Simulation summary

Task: estimate the PBEsol on HSE06 geometries result for the complex formed by nitrogen substituting for oxygen and strontium substituting for zirconium (NO–SrZr) in baddeleyite (zirconia) (charge +2, spin 1/2, on the O site with 3 Zr at a mean 2.09 Å, about C1 symmetry, nucleus: Zr with 6 O at 2.07 to 2.20 Å and 1 N at 2.41 Å, 2.41 Å from the atom with the most spin).
Answer: C$_Q$(⁹¹Zr) -44.5 MHz and spin-up minus spin-down electron count in the atom's Voronoi cell -0.001 electrons

Q: What does r²SCAN on HSE06 geometries give for the complex formed by fluorine substituting for oxygen and fluorine substituting for oxygen (FO–FO) in HZO (Pc) (polar orthorhombic phase, Hf and Zr in alternate (001) planes, charge -1, spin 1/2, on the O site with 1 Hf and 2 Zr at a mean 2.11 Å and the O site with 1 Hf and 2 Zr at a mean 2.11 Å, about C1 symmetry, nucleus: Zr with 5 O at 2.17 to 2.80 Å and 2 F at 2.20 to 2.32 Å, with the most spin) (remark: not checked against measurements; this charge is never the stable one)?
A: The C$_Q$(⁹¹Zr) is -16.2 MHz.

Task: estimate the hybrid DFT (HSE06) result for the complex formed by aluminum substituting for silicon and an oxygen monovacancy (AlSi–VO) in zircon (ZrSiO$_4$) (charge 0, spin 1/2, about Cs symmetry, nucleus: Zr with 7 O at 2.09 to 2.23 Å, 3.07 Å from the atom with the most spin).
Answer: C$_Q$(⁹¹Zr) -37.3 MHz, η$_Q$ 0.36, spin-up minus spin-down electron count in the atom's Voronoi cell 0.111 electrons, net s-electron spin within the atom's projector augmented-wave sphere 0.006 electrons, net p-electron spin within the atom's projector augmented-wave sphere 0.003 electrons and d-orbital spin population in the atom's PAW sphere 0.049 electrons